Simulation summary

| compound | space group | functional | result |
|---|---|---|---|
| tetragonal Pd₃Au | I4/mmm | r2SCAN + SOC | Au orbital moment for magnetization along the c axis 0.018 Bohr magnetons; orbital moment μL of Au for spins parallel to the a axis 0.021 Bohr magnetons |
| CaCuAu | P-6m2 | r²SCAN | partial DOS of Ca 3d states at EF per eV and Ca atom 0.28; partial DOS of Cu 3d states at EF per eV and Cu atom 0.067; partial DOS of Au 5d states at EF per eV and Au atom 0.048 |